Simulation summary

Ta5WCo4 in P4/mmm by MACE-MPA-0 (machine-learned potential) -> bulk modulus B 218 GPa
Ru4NiAl5 in C2/m by PBEsol -> bulk modulus B 210 GPa
Cu4Mg2SiGeS8 in Amm2 by SevenNet-l3i5 (machine-learned potential) -> bulk modulus B 70 GPa
AuAg2InSn4 in P-3m1 by PBEsol -> bulk modulus B 70 GPa
YS2 in C2/m by PBEsol -> bulk modulus B 77 GPa
C24H12Cl6 in P-1 by rVV10 -> bulk modulus B 11 GPa
Hf3ZrN2Te2 in P3m1 by MACE-MPA-0 (machine-learned potential) -> bulk modulus B 161 GPa
Ca3LuNP2 in Immm by MACE-MPA-0 (machine-learned potential) -> bulk modulus B 64 GPa
NbMoN2 in P-6m2 by r2SCAN -> bulk modulus B 348 GPa
TiCuGa2 in Cmcm by PBEsol -> bulk modulus B 128 GPa
YCo2Sb2 in I4/mmm by r2SCAN -> bulk modulus B 108 GPa
BeZn3SeTe3 in Amm2 by MACE-MPA-0+D3(BJ) (machine-learned potential) -> bulk modulus B 58 GPa
TaVW6 in Cmmm by PET-OMat-S (machine-learned potential) -> bulk modulus B 268 GPa
CdBiI in P21/m by LDA -> bulk modulus B 21 GPa
LaIr2Ga2 in P4/nmm by PBEsol -> bulk modulus B 148 GPa
HfNbCSn in P-3m1 by PET-OMAD-S (machine-learned potential) -> bulk modulus B 143 GPa
CaSnN2 in Pmmn by PET-OMat-S (machine-learned potential) -> bulk modulus B 90 GPa
Cd2Hg2SSe3 in P3m1 by PET-OMAD-S (machine-learned potential) -> bulk modulus B 52 GPa
Ag2CdSiSSe3 in Cm by PBEsol -> bulk modulus B 59 GPa
Ba4RuAu in C2/m by MACE-MPA-0 (machine-learned potential) -> bulk modulus B 12 GPa
Sc3Pd2Sn4 in P-6 by PET-OMAD-S (machine-learned potential) -> bulk modulus B 91 GPa
Sr4SeTe3 in Cmmm by PET-MAD-S 1.6 (machine-learned potential) -> bulk modulus B 37 GPa
Cd5SnS5Se in P3m1 by MACE-MPA-0 (machine-learned potential) -> bulk modulus B 66 GPa
MgHg2ZnTe4 in Pmm2 by PBEsol -> bulk modulus B 42 GPa